Relaxed structures from a DFT study of interstitial Mn in ScAl7N8 (Cm)

They can include metastable forms and reference structures, such as a clean host or a free molecule. Learned potentials proposed many of the starting structures, and made any amorphous part.

A periodic cell (Al28MnN32Sc4, atomic moments summing to 0.9 μB), relaxed in r2SCAN with forces of up to 0.16 eV/Å left:
65
Lattice="-5.0116 6.3218 5.4805 5.0116 6.3218 -5.4805 -5.0257 6.3218 -5.484" pbc="T T T"
Al 0.056 11.091 -8.225
N -0.652 9.491 -7.386
Al -2.431 12.657 -7.3
N -0.53 12.656 -7.306
Al -2.602 9.482 -7.208
N -2.891 6.339 -5.465
Sc -4.978 6.385 -5.511
Al -0.038 6.364 -5.458
N 1.898 6.421 -5.5
Sc 0.003 9.493 -5.489
N 2.083 9.494 -5.481
Sc -4.986 12.616 -5.501
N -2.899 12.646 -5.47
Al -0.033 12.624 -5.458
Al -4.952 15.821 -5.464
N -3.035 15.815 -5.459
Al -5.032 9.495 -5.427
N -3.088 9.492 -5.405
N -0.6 7.841 -4.466
Al -2.468 7.906 -4.499
Al 2.542 7.947 -4.525
N -5.624 8.015 -4.472
N -5.623 10.976 -4.473
Al -2.47 11.08 -4.502
N -0.6 11.146 -4.47
N -5.638 14.199 -4.526
Al -2.454 14.224 -4.543
N -5.633 17.453 -4.539
Mn -6.466 15.827 -3.732
N -3.068 4.732 -2.737
Al 0.025 4.771 -2.728
N 1.943 4.778 -2.712
Al -4.995 7.932 -2.724
N -3.085 7.929 -2.691
Al 0.03 7.895 -2.717
N 1.939 7.899 -2.71
Al -4.995 11.052 -2.723
N -3.087 11.055 -2.694
Al 0.027 11.089 -2.719
Al -4.958 14.219 -2.739
N -3.07 14.256 -2.739
N -0.642 6.326 -1.947
N -5.641 9.492 -1.913
N -0.652 12.654 -1.949
Al -2.439 3.172 -1.822
N -0.514 3.17 -1.817
Al -2.515 6.319 -1.842
Al -7.523 9.491 -1.831
Al -2.406 9.493 -1.802
N -0.506 9.492 -1.81
Al -7.445 12.642 -1.816
N -5.543 12.65 -1.826
Al -2.521 12.666 -1.846
N -3.107 6.252 -0.013
Sc -4.957 9.493 0.005
N -2.862 9.495 0.068
Al -2.551 7.751 0.908
Al -7.464 11.083 0.94
Al -2.547 11.246 0.888
Al -2.469 4.719 0.955
N -5.575 7.827 0.982
N -5.573 11.159 0.984
N -3.074 4.76 2.77
Al -4.997 7.887 2.754
N -3.088 7.868 2.783

A periodic cell (Al56MnN64Sc8, charge +3, atomic moments summing to 1.9 μB), relaxed in r2SCAN with forces of up to 0.16 eV/Å left:
129
Lattice="-10.0372 -6.3218 -0.0035 10.0372 -6.3218 0.0035 0.0141 -6.3218 10.9645" pbc="T T T"
N -2.935 -9.483 0
Al 0.045 -9.483 0.015
N 2.002 -9.483 0.017
N -7.994 -6.337 0.007
Sc -0.021 -6.289 0.016
N 2.043 -6.308 0.01
N 1.957 -3.162 0.03
Sc -0.02 -0.034 0.016
N -2.932 -3.161 0.123
Al 7.396 -7.71 0.842
Al -2.643 -4.935 0.838
Al 2.537 -11.083 0.934
Al -7.472 -7.896 0.945
Al 2.537 -7.883 0.934
Al 2.565 -4.749 0.949
Al -2.447 -11.008 0.95
N -0.555 -10.986 0.988
Al -2.447 -7.958 0.951
N -0.555 -7.98 0.987
N -5.61 -7.83 0.996
N 4.442 -7.788 0.962
N -5.594 -4.855 0.958
N 4.427 -4.815 0.999
N -0.701 -4.591 1.054
N -0.7 -1.731 1.054
Mn -1.724 -3.161 1.978
Al -4.976 -11.065 2.749
Al -4.976 -7.901 2.749
N 6.971 -7.909 2.716
Al 4.996 -7.823 2.711
Al -5.041 -4.82 2.707
N -3.065 -4.735 2.713
Al 0.111 -14.15 2.794
N -3.064 -11.081 2.754
Al 0.064 -11.025 2.754
N 1.989 -11.04 2.765
N -8.074 -7.906 2.755
N -3.064 -7.885 2.754
Al 0.065 -7.941 2.754
N 1.989 -7.926 2.765
Al 0.111 -4.816 2.793
N 1.963 -4.739 2.758
N -0.609 -3.161 3.442
N -0.609 -9.483 3.553
N -5.626 -6.337 3.551
N 4.411 -6.308 3.555
Al -2.414 -12.617 3.678
N -0.505 -12.622 3.675
Al 2.53 -12.638 3.663
Al -7.442 -9.483 3.669
N -5.533 -9.483 3.667
Al -2.496 -9.483 3.655
Al 2.615 -9.483 3.672
N 4.664 -9.483 3.683
Al -2.413 -6.348 3.677
N -0.505 -6.344 3.675
Al 2.53 -6.328 3.663
Al 6.844 -9.482 3.807
Sc 9.986 -9.483 5.449
Sc 5.012 -12.654 5.502
Sc -5.026 -12.633 5.499
N -2.949 -12.649 5.481
Al 0.04 -12.643 5.536
N 1.984 -12.649 5.501
N -8.012 -9.483 5.467
Al -4.977 -9.483 5.516
N -3.025 -9.483 5.504
Sc 0.017 -9.483 5.492
N 2.112 -9.483 5.48
N -2.949 -6.317 5.481
Al 0.041 -6.323 5.536
N 1.984 -6.317 5.501
N 6.918 -9.483 5.611
Al 4.95 -9.483 5.657
Al 2.541 -14.249 6.43
Al -2.466 -11.071 6.435
Al 2.531 -11.067 6.45
Al -7.496 -11.039 6.426
Al -2.466 -7.895 6.435
Al 2.531 -7.898 6.45
Al -2.474 -14.199 6.454
N -0.591 -14.146 6.47
N -0.583 -11.154 6.481
Al 7.563 -11.088 6.457
N -5.608 -10.962 6.47
N 4.402 -11.004 6.509
N -5.608 -8.004 6.47
N 4.403 -7.961 6.509
N -0.583 -7.811 6.482
N -0.591 -4.819 6.469
N -3.091 -14.246 8.238
Al 0.034 -14.216 8.236
N 1.934 -14.211 8.239
Al -10.004 -11.071 8.233
N -8.103 -11.077 8.235
Al 0.025 -11.089 8.237
Al -5.001 -11.047 8.229
N 6.946 -11.042 8.242
Al -5.001 -7.918 8.228
Al 0.025 -7.877 8.237
Al -4.999 -14.238 8.251
N 1.92 -11.073 8.253
N -3.082 -11.048 8.264
Al 5.038 -11.05 8.254
N -3.082 -7.918 8.264
N 1.92 -7.893 8.254
N -5.641 -9.483 9.028
N 4.386 -9.483 9.045
Al -2.431 -15.805 9.138
N -0.519 -15.805 9.149
Al 2.506 -15.805 9.113
Al -2.513 -12.672 9.089
Al -7.477 -12.643 9.13
N -5.565 -12.643 9.137
N -0.628 -12.65 9.055
Al 2.56 -12.645 9.133
N 4.473 -12.645 9.141
Al 7.524 -12.616 9.093
Al -2.433 -9.483 9.142
Al 2.508 -9.483 9.122
N -0.627 -6.316 9.055
N -0.535 -9.483 9.162
N -3.082 -12.757 10.922
N 6.956 -12.532 10.926
Al 0.076 -9.483 10.941
Sc -4.989 -15.805 10.959
Sc 4.982 -15.805 10.951
Al -5.039 -12.694 10.955
Al 4.999 -12.595 10.959

A periodic cell (Al56MnN64Sc8, charge +1), relaxed in r2SCAN:
129
Lattice="-10.0372 -6.3218 -0.0035 10.0372 -6.3218 0.0035 0.0141 -6.3218 10.9645" pbc="T T T"
Al 0.035 -9.483 0.023
N 1.99 -9.483 0.02
Al -5.054 -6.354 0.006
N -7.963 -6.32 -0.001
Sc 0 -6.313 0.004
N 2.075 -6.324 0.002
Al 4.984 -6.29 0.01
N -2.925 -3.161 0.027
N 1.962 -3.161 0.022
Sc 0.001 -0.009 0.004
Al 7.454 -7.736 0.843
Al -2.584 -4.908 0.84
Al 2.558 -11.075 0.946
Al -2.466 -11.017 0.945
Al -7.499 -7.89 0.947
Al -2.466 -7.949 0.945
Al 2.558 -7.89 0.946
Al 2.538 -4.753 0.95
N -0.583 -10.973 0.985
N -0.582 -7.993 0.984
N -5.626 -7.825 0.997
N 4.453 -7.802 0.986
N -5.584 -4.841 0.982
N 4.411 -4.818 1.001
N -0.639 -4.653 0.987
N -0.639 -1.669 0.987
Mn -1.718 -3.161 1.842
Al -4.989 -11.078 2.748
Al 0.037 -11.037 2.746
Al -4.989 -7.887 2.748
Al 0.037 -7.928 2.745
Al 5.053 -7.887 2.748
N 6.993 -7.905 2.748
Al -4.985 -4.757 2.744
N -3.044 -4.739 2.744
Al 0.041 -14.205 2.777
N -3.079 -11.079 2.753
N 1.948 -11.046 2.756
N -8.108 -7.918 2.758
N -3.079 -7.886 2.753
N 1.947 -7.919 2.755
Al 0.04 -4.759 2.777
N 1.928 -4.726 2.762
N -0.627 -9.483 3.544
N -5.636 -6.317 3.54
N 4.401 -6.327 3.543
Al 2.513 -12.639 3.644
Al -2.512 -9.483 3.641
Al 2.513 -6.327 3.644
N -0.673 -3.16 3.574
Al -2.426 -12.633 3.664
N -0.517 -12.629 3.67
Al -7.455 -9.483 3.663
N -5.541 -9.482 3.663
Al 2.585 -9.483 3.66
N 4.52 -9.482 3.676
Al -2.426 -6.332 3.663
N -0.517 -6.336 3.669
Al 7.412 -9.482 3.85
N -2.952 -12.647 5.481
Al 0.036 -12.644 5.519
N 1.988 -12.647 5.497
Sc 5.011 -12.645 5.487
N -7.96 -9.482 5.483
Al -4.982 -9.482 5.511
N -3.027 -9.482 5.496
Sc -0.004 -9.482 5.483
N 2.072 -9.483 5.48
Sc 10.043 -9.482 5.488
N -2.952 -6.317 5.481
Al 0.036 -6.32 5.519
N 1.988 -6.317 5.497
Sc 5.011 -6.32 5.487
Al 4.993 -9.482 5.556
N 6.94 -9.482 5.611
Al 2.557 -14.238 6.432
Al -2.469 -11.076 6.428
Al 2.538 -11.054 6.434
Al -7.48 -11.048 6.428
Al -2.469 -7.888 6.428
Al 2.538 -7.91 6.434
Al -2.467 -14.196 6.456
N -0.585 -14.133 6.476
N -0.585 -11.157 6.471
Al 7.571 -11.091 6.459
N -5.598 -10.969 6.469
N 4.415 -10.983 6.486
N -5.598 -7.996 6.469
N 4.415 -7.982 6.485
N -0.585 -7.807 6.471
N -0.585 -4.831 6.476
N -3.089 -14.243 8.241
Al 0.034 -14.209 8.236
N 1.94 -14.214 8.24
Al -10.003 -11.077 8.233
N -8.097 -11.074 8.236
Al 0.028 -11.088 8.228
N 1.931 -11.079 8.243
Al -4.988 -11.044 8.228
N -3.077 -11.05 8.245
Al 5.04 -11.042 8.238
N 6.948 -11.043 8.244
Al -4.988 -7.921 8.227
N -3.077 -7.914 8.245
Al 0.028 -7.877 8.228
N 1.931 -7.887 8.243
Al 5.04 -7.923 8.238
N -0.629 -12.647 9.037
N -5.637 -9.482 9.03
N 4.382 -9.483 9.036
N -0.629 -6.317 9.038
Al -2.435 -15.804 9.139
N -0.518 -15.804 9.146
Al 2.515 -15.804 9.126
Al -2.512 -12.662 9.099
Al -7.463 -12.642 9.13
N -5.553 -12.643 9.129
Al 2.575 -12.646 9.133
N 4.485 -12.644 9.133
Al 7.525 -12.624 9.102
Al -2.424 -9.482 9.133
N -0.519 -9.482 9.132
Al 2.501 -9.483 9.121
N -3.092 -12.743 10.927
N 6.945 -12.545 10.932
Al 0.056 -9.483 10.946
N -2.946 -15.805 10.959
Sc -5.007 -9.483 10.958
Sc 5.021 -9.483 10.964

A periodic cell (Al56MnN64Sc8, charge -1, atomic moments summing to 2.3 μB), relaxed in r2SCAN with forces of up to 0.13 eV/Å left:
129
Lattice="-10.0372 -6.3218 -0.0035 10.0372 -6.3218 0.0035 0.0141 -6.3218 10.9645" pbc="T T T"
Al 0.04 -9.484 0.026
Sc 5.029 -9.484 0.043
N -7.963 -6.332 0.019
Al -4.973 -6.327 0.044
N 2.075 -6.314 0.022
Al 5.064 -6.319 0.047
Al 0.04 -3.162 0.013
N 2.005 -3.164 0.016
Sc 5.003 -3.163 0.002
N 1.987 -9.484 0.053
Al -2.45 -11.069 0.885
Al -2.45 -7.9 0.886
Al 7.573 -7.922 0.931
Al -2.464 -4.725 0.929
Al 2.582 -11.087 0.95
N -0.567 -10.988 0.953
N -0.567 -7.981 0.953
Al -7.466 -7.889 0.95
Al 2.582 -7.881 0.95
N -5.586 -7.801 0.99
N 4.458 -7.803 1.008
N -5.579 -4.843 1.004
Al 2.572 -4.76 0.957
N 4.452 -4.844 0.994
N -0.583 -4.642 0.976
N -0.583 -1.682 0.976
N -3.011 -11.086 2.691
Al 0.123 -11.085 2.693
N 2 -11.077 2.747
N -8.123 -7.908 2.746
Al -4.964 -7.856 2.75
N -3.011 -7.886 2.692
Al 0.123 -7.885 2.693
N 2.001 -7.894 2.747
N 6.97 -7.893 2.745
N -3.068 -4.753 2.741
Al 0.019 -4.732 2.732
Al 0.02 -1.594 2.732
Al 5.051 -7.887 2.781
Al -4.986 -4.76 2.778
Al 5.074 -4.79 2.755
N 1.913 -4.739 2.753
Al -2.198 -9.487 3.411
N -0.388 -9.485 3.424
N -5.66 -9.484 3.476
N -0.611 -3.163 3.543
Al -2.418 -12.643 3.637
N -0.508 -12.639 3.63
Al -7.504 -9.484 3.581
Al 7.531 -9.484 3.64
N -5.637 -6.316 3.561
Al -2.418 -6.327 3.636
N -0.507 -6.331 3.629
N 4.401 -6.33 3.566
Al 2.528 -12.654 3.656
Al 2.574 -9.485 3.671
N 4.502 -9.484 3.666
Al 2.528 -6.316 3.656
Mn -4.104 -9.478 4.592
N -2.394 -9.484 5.386
N -2.866 -12.673 5.463
Al 0.009 -12.639 5.487
N 1.929 -12.62 5.48
Sc -4.96 -12.422 5.486
Sc -9.989 -9.483 5.457
N -7.852 -9.486 5.52
Sc -0.111 -9.486 5.477
N 2.057 -9.484 5.484
Al 5.056 -9.486 5.514
N 7.029 -9.484 5.489
Sc -4.959 -6.549 5.484
N -2.865 -6.294 5.463
Al 0.007 -6.33 5.487
N 1.927 -6.35 5.479
Al -5.846 -9.488 5.886
Al -2.453 -14.224 6.404
Al -2.405 -11.081 6.377
Al 7.583 -11.066 6.408
Al 2.582 -11.045 6.403
N 4.476 -11.029 6.427
Al -2.404 -7.886 6.377
Al 2.582 -7.923 6.404
N 4.477 -7.942 6.426
N -0.538 -14.163 6.466
N -0.52 -11.206 6.503
N -0.52 -7.763 6.503
N -0.538 -4.804 6.466
Al 2.347 -14.101 6.552
Al -7.695 -11.191 6.55
N -5.901 -11.106 6.741
N -5.896 -7.868 6.738
N -3.067 -14.234 8.216
Al 0.073 -11.092 8.228
N 1.98 -11.089 8.243
Al 5.051 -11.059 8.197
N 6.97 -11.056 8.22
N -3.101 -11.042 8.192
N -3.099 -7.928 8.191
Al 0.071 -7.878 8.229
N 1.977 -7.882 8.246
Al 5.051 -7.912 8.197
Al -0.04 -14.211 8.27
Al 5.03 -14.23 8.319
Al -5.009 -11.063 8.316
Al 9.995 -11.08 8.274
N 1.834 -14.201 8.357
N -8.205 -11.09 8.356
N -0.653 -12.625 9.029
N 4.423 -9.485 9.011
N -0.654 -6.344 9.029
Al -2.471 -15.806 9.127
Al 7.512 -12.665 9.097
Al -2.525 -12.627 9.095
N -5.659 -9.485 9.099
Al -2.427 -9.485 9.098
N -0.499 -9.485 9.129
Al 2.543 -9.485 9.113
N -0.571 -15.806 9.165
Al 2.484 -15.807 9.168
Al -7.437 -12.653 9.168
N -5.523 -12.671 9.196
Al 2.601 -12.639 9.172
N 4.515 -12.621 9.198
N -2.947 -15.806 10.949
Sc 0.021 -12.629 10.94
N -2.925 -9.484 10.933
Sc 0.021 -6.34 10.94
N 7.021 -12.66 10.957
N -3.016 -12.631 10.955

A periodic cell (Al56MnN64Sc8, charge -2, atomic moments summing to 1.6 μB), relaxed in r2SCAN with forces of up to 0.10 eV/Å left:
129
Lattice="-10.0372 -6.3218 -0.0035 10.0372 -6.3218 0.0035 0.0141 -6.3218 10.9645" pbc="T T T"
Al 0.037 -9.485 0.031
N -7.964 -6.332 0.023
Al -4.973 -6.318 0.047
N -3.03 -6.311 -0.001
N 2.074 -6.316 0.027
N 7.014 -6.342 0.004
Al 0.049 -3.165 0.023
N 2.013 -3.163 0.026
Sc 4.992 -3.161 0.021
N 1.983 -9.483 0.06
Sc 5.04 -9.481 0.056
Al 5.07 -6.327 0.051
Al -2.45 -11.072 0.892
Al -2.454 -7.907 0.9
Al 7.581 -7.925 0.943
Al -2.458 -4.728 0.935
Al 2.58 -11.087 0.958
N -0.569 -10.993 0.951
N -0.569 -7.979 0.95
Al -7.46 -7.884 0.966
Al 2.581 -7.88 0.958
N -5.586 -7.781 0.98
N 4.457 -7.805 1.02
N 4.454 -4.864 0.981
N -5.581 -4.833 1.004
Al 2.579 -4.764 0.967
N -0.576 -4.644 0.984
N -0.575 -1.687 0.988
N -3.009 -11.103 2.691
Al 0.116 -11.086 2.695
Al -10.008 -7.92 2.742
N -3.009 -7.896 2.703
Al 0.116 -7.888 2.695
N -3.069 -4.752 2.738
Al 5.092 -4.786 2.737
Al 0.03 -4.73 2.741
N 1.99 -11.073 2.75
N -8.116 -7.909 2.764
N 1.998 -7.891 2.754
Al 5.048 -7.88 2.795
N 6.968 -7.897 2.752
Al -4.978 -7.834 2.754
Al -4.99 -4.752 2.786
N 1.922 -4.732 2.764
N -5.62 -9.504 3.358
Al -2.221 -9.518 3.438
N -0.399 -9.487 3.407
N -5.651 -6.288 3.549
N -0.617 -3.165 3.549
Al -2.426 -12.647 3.646
N -0.516 -12.642 3.636
Al -7.444 -9.481 3.603
Al 7.528 -9.49 3.648
Al -2.416 -6.328 3.638
N -0.503 -6.33 3.624
N 4.403 -6.316 3.575
Al 2.533 -12.646 3.668
Al 2.564 -9.485 3.682
N 4.496 -9.475 3.67
Al 2.523 -6.311 3.666
Mn -4.165 -9.284 4.631
N -2.374 -9.52 5.341
N -2.889 -12.669 5.47
Al -0.003 -12.636 5.496
N 1.906 -12.62 5.482
Sc -4.982 -12.417 5.503
Sc -9.982 -9.482 5.459
N -7.848 -9.485 5.536
Sc -0.149 -9.491 5.474
N 2.047 -9.492 5.491
Al 5.044 -9.504 5.523
N 7.02 -9.48 5.494
Sc -4.922 -6.674 5.472
N 1.909 -6.354 5.487
N -2.825 -6.277 5.453
Al -0.03 -6.338 5.497
Al -5.791 -9.461 6.02
Al -2.466 -14.222 6.407
Al -2.426 -11.069 6.374
Al 2.593 -11.058 6.402
Al 7.579 -11.067 6.409
N 4.478 -11.047 6.427
Al -2.481 -7.928 6.359
Al 2.569 -7.929 6.405
N 4.468 -7.944 6.43
N -0.552 -14.164 6.473
N -0.538 -11.212 6.518
N -0.557 -7.773 6.512
N -0.535 -4.796 6.476
Al 2.317 -14.099 6.562
Al -7.709 -11.186 6.551
N -5.921 -11.129 6.777
N -5.959 -7.827 6.834
N -3.073 -14.235 8.223
Al 0.071 -11.096 8.232
Al 5.046 -11.071 8.191
N 6.97 -11.062 8.227
N -3.101 -11.041 8.205
N -3.089 -7.93 8.232
Al 0.059 -7.883 8.225
Al 5.045 -7.916 8.202
Al -0.06 -14.213 8.28
Al 5.045 -14.225 8.344
Al -5.006 -11.068 8.335
N 1.978 -11.093 8.252
Al 9.992 -11.078 8.282
N 1.972 -7.886 8.251
N 1.804 -14.204 8.379
N -8.212 -11.086 8.367
N -0.662 -12.625 9.039
N 4.427 -9.49 9.019
N -0.648 -6.344 9.037
Al -2.481 -15.811 9.134
Al 7.52 -12.669 9.107
Al -2.529 -12.627 9.102
N -5.656 -9.49 9.117
Al -2.42 -9.485 9.111
N -0.492 -9.49 9.142
Al 2.546 -9.489 9.119
N -0.583 -15.809 9.174
Al 2.483 -15.803 9.174
Al -7.44 -12.652 9.17
N -5.524 -12.676 9.203
Al 2.605 -12.647 9.172
N 4.52 -12.619 9.219
Sc 0.024 -12.63 10.943
N -2.915 -9.487 10.946
Sc 0.022 -6.345 10.946
N -2.955 -15.81 10.956

A periodic cell (Al56MnN64Sc8, atomic moments summing to 1 μB), relaxed in r2SCAN:
129
Lattice="-10.0372 -6.3218 -0.0035 10.0372 -6.3218 0.0035 0.0141 -6.3218 10.9645" pbc="T T T"
Al 0.028 -9.48 0.03
N 1.979 -9.486 0.017
Al -4.994 -6.325 0.031
N -3.042 -6.326 0.025
Sc -0.008 -6.334 0.017
Al 5.048 -6.328 0.024
N 7.006 -6.328 0.006
Sc 10.021 -6.326 0.013
N -2.966 -3.172 0.004
Al 0.037 -3.17 0.033
N 1.986 -3.165 0.012
Al 2.549 -11.084 0.938
Al -2.462 -11.047 0.922
Al -7.494 -7.894 0.94
Al -2.473 -7.914 0.935
Al 2.537 -7.891 0.946
Al 7.569 -7.934 0.921
Al 2.543 -4.759 0.94
Al -2.469 -4.732 0.948
N -0.581 -10.962 0.988
N -0.593 -8.004 1.006
N -5.615 -7.814 0.979
N 4.416 -7.812 0.979
N -5.605 -4.838 0.988
N 4.419 -4.842 0.973
N -0.585 -4.656 0.992
N -0.591 -1.694 0.975
N -3.117 -11.083 2.703
Al 0.067 -11.052 2.745
N 6.909 -7.958 2.709
Al -5.017 -7.874 2.736
N -3.115 -7.851 2.731
Al 5.014 -7.906 2.735
Al -4.99 -4.767 2.747
Al 5.025 -4.767 2.727
Al 0.03 -1.631 2.728
N 1.956 -11.05 2.751
N -8.094 -7.925 2.753
Al 0.021 -7.943 2.77
N 1.936 -7.929 2.763
N -3.084 -4.766 2.754
Al 0.034 -4.738 2.751
N 1.945 -4.739 2.757
Al -2.513 -12.744 3.526
N -5.654 -6.322 3.545
N 4.397 -6.332 3.547
N -0.631 -3.183 3.538
N -0.565 -12.724 3.562
Al 2.505 -12.646 3.641
N -0.679 -9.479 3.553
Al 7.527 -9.505 3.639
Al -2.596 -9.42 3.584
Al 2.508 -6.334 3.647
Al -7.457 -9.49 3.651
N -5.537 -9.486 3.653
Al 2.601 -9.492 3.66
N 4.508 -9.492 3.663
Al -2.436 -6.315 3.657
N -0.521 -6.33 3.664
Mn -1.378 -11.107 4.634
N -2.871 -12.581 5.443
Sc 0.004 -15.78 5.471
Sc -4.967 -12.625 5.465
Al 0.099 -12.595 5.532
N 2.022 -12.636 5.508
N -7.956 -9.486 5.477
Al -4.995 -9.486 5.508
N -3.041 -9.479 5.503
Sc 0.113 -9.465 5.517
N 2.178 -9.478 5.493
Al 5.063 -9.473 5.514
N 7.024 -9.461 5.498
Sc -5.013 -6.323 5.477
N -2.942 -6.314 5.479
Al 0.037 -6.311 5.515
N 1.995 -6.32 5.499
Al -2.423 -14.181 6.414
Al 2.563 -14.242 6.434
Al -7.476 -11.053 6.426
Al 7.584 -11.066 6.426
Al 2.599 -11.045 6.442
Al -2.442 -7.881 6.424
Al 2.598 -7.897 6.432
N -0.547 -14.096 6.471
N -5.585 -10.979 6.476
N 4.478 -10.969 6.48
N -5.593 -7.998 6.469
N 4.482 -7.966 6.469
N -0.576 -7.782 6.483
N -0.569 -4.811 6.466
N -0.632 -11.1 6.588
Al -2.533 -11.028 6.593
Al -4.967 -14.234 8.232
N -3.057 -14.222 8.227
Al 0.044 -14.188 8.235
N 1.95 -14.201 8.242
Al -9.997 -11.071 8.225
N -8.087 -11.077 8.237
N 1.959 -11.073 8.247
Al 5.075 -11.044 8.239
N 6.98 -11.041 8.24
Al -4.978 -7.922 8.228
N -3.069 -7.918 8.238
Al 0.039 -7.874 8.234
N 1.953 -7.89 8.234
Al 0.045 -11.063 8.275
Al -5.025 -11.048 8.256
N -3.128 -11.043 8.333
N -5.656 -9.473 9.03
N 4.412 -9.477 9.025
N -0.611 -6.308 9.034
Al -2.42 -15.794 9.13
N -0.505 -15.791 9.142
Al 2.503 -15.798 9.125
Al -7.457 -12.649 9.139
N -0.62 -12.638 9.053
Al 2.594 -12.639 9.145
N 4.511 -12.644 9.143
Al 7.543 -12.64 9.117
Al 2.527 -9.478 9.123
N -5.544 -12.65 9.155
Al -2.5 -12.648 9.151
Al -2.427 -9.466 9.166
N -0.512 -9.464 9.17
N -2.94 -15.799 10.949
Sc 5.016 -15.808 10.963
N -7.967 -12.65 10.96
N 2.073 -12.647 10.964
Sc 5.023 -9.487 10.963

A periodic cell (Al56MnN64Sc8, charge +2, atomic moments summing to 0.9 μB), relaxed in r2SCAN:
129
Lattice="-10.0372 -6.3218 -0.0035 10.0372 -6.3218 0.0035 0.0141 -6.3218 10.9645" pbc="T T T"
Al 0.036 -9.483 0.019
N 1.994 -9.483 0.017
Al -5.063 -6.362 0
N -7.984 -6.329 0.001
Sc -0.014 -6.302 0.008
N 2.052 -6.315 0.005
Al 4.974 -6.282 0.003
N 1.958 -3.161 0.016
Sc -0.013 -0.021 0.009
N -2.941 -3.161 0.052
Al 7.4 -7.724 0.838
Al -2.638 -4.92 0.835
Al 2.544 -11.08 0.944
Al -2.467 -11.011 0.945
Al -2.467 -7.954 0.944
Al -7.495 -7.895 0.947
Al 2.544 -7.886 0.944
N -0.581 -10.98 0.981
N -0.58 -7.986 0.98
N -5.629 -7.827 0.995
N 4.448 -7.797 0.98
N -5.589 -4.846 0.976
N 4.408 -4.816 0.998
Al 2.542 -4.749 0.951
N -0.669 -4.614 1.012
N -0.668 -1.708 1.012
Mn -1.741 -3.161 1.839
Al -4.993 -11.076 2.746
N -3.082 -11.08 2.75
Al 0.037 -11.031 2.746
Al -4.993 -7.888 2.746
N -3.082 -7.885 2.75
Al 0.037 -7.935 2.746
Al 5.026 -7.883 2.746
N 6.985 -7.918 2.736
Al -5.011 -4.761 2.743
N -3.052 -4.725 2.734
Al 0.055 -14.178 2.791
N 1.947 -11.047 2.756
N -8.109 -7.915 2.759
N 1.947 -7.919 2.756
Al 0.055 -4.787 2.791
N 1.928 -4.729 2.763
N -0.633 -9.483 3.543
N -5.637 -6.319 3.54
N 4.4 -6.324 3.544
N -0.702 -3.161 3.518
Al -2.517 -9.483 3.646
Al -2.434 -12.624 3.669
N -0.526 -12.625 3.671
Al 2.514 -12.635 3.651
Al -7.451 -9.483 3.663
N -5.543 -9.482 3.662
Al 2.577 -9.483 3.665
N 4.522 -9.483 3.674
Al -2.434 -6.341 3.669
N -0.526 -6.341 3.671
Al 2.514 -6.331 3.651
Al 7.347 -9.483 3.856
N -2.959 -12.651 5.48
Al 0.032 -12.642 5.525
N 1.979 -12.647 5.497
Sc 5.001 -12.644 5.49
N -7.988 -9.483 5.474
Al -4.989 -9.482 5.511
N -3.036 -9.482 5.499
Sc -0.014 -9.482 5.483
N 2.064 -9.483 5.482
Sc 10.024 -9.482 5.472
N -2.959 -6.314 5.48
Al 0.032 -6.323 5.525
N 1.979 -6.318 5.497
Sc 5.001 -6.32 5.49
Al 4.978 -9.483 5.565
N 6.937 -9.482 5.615
Al 2.545 -14.24 6.43
Al -2.477 -11.075 6.428
Al 2.531 -11.055 6.435
Al -7.492 -11.046 6.426
Al -2.477 -7.89 6.428
Al 2.531 -7.91 6.434
Al -2.476 -14.194 6.46
N -0.592 -14.141 6.471
N -0.594 -11.159 6.473
Al 7.562 -11.092 6.464
N -5.609 -10.966 6.467
N 4.407 -10.983 6.486
N -5.609 -7.998 6.467
N 4.407 -7.981 6.486
N -0.594 -7.806 6.474
N -0.592 -4.823 6.47
N -3.095 -14.244 8.241
Al 0.029 -14.213 8.236
N 1.931 -14.211 8.238
Al -10.008 -11.074 8.232
N -8.106 -11.076 8.234
N -3.088 -11.051 8.25
Al 0.021 -11.091 8.226
N 1.92 -11.076 8.243
Al -5.002 -11.048 8.225
Al 5.033 -11.043 8.236
N 6.943 -11.043 8.245
Al -5.002 -7.917 8.226
N -3.088 -7.914 8.25
Al 0.021 -7.875 8.226
N 1.92 -7.889 8.243
Al 5.033 -7.921 8.236
N -0.634 -12.649 9.045
N -5.647 -9.483 9.023
N 4.381 -9.482 9.035
N -0.634 -6.316 9.045
Al -2.439 -15.804 9.139
N -0.524 -15.804 9.147
Al 2.503 -15.805 9.116
Al -2.52 -12.666 9.093
Al -7.475 -12.644 9.126
N -5.565 -12.645 9.132
Al 2.562 -12.644 9.13
N 4.472 -12.641 9.135
Al 7.517 -12.621 9.096
Al -2.437 -9.483 9.127
N -0.533 -9.483 9.134
Al 2.504 -9.483 9.112
N -3.093 -12.75 10.924
N 6.944 -12.538 10.928
Al 0.071 -9.483 10.92
N -2.944 -15.805 10.96
Sc 4.991 -15.804 10.951
Sc 5.024 -9.483 10.96
